Crystal  Space group  Theory  Energy per atom referenced to the P42/mnm structure [meV per atom]
MgS  F-43m  PET-OMat-S (machine-learned potential)  -16.70